Calculated properties

CuLi (space group Pm-3m) (on the lattice of PdLi) was studied in DFT-LDA, where its N(E) within ~0.2 eV of EF equals 0.303 states/eV per atom and its ⟨vF⟩ equals 9.050 10⁵ m/s.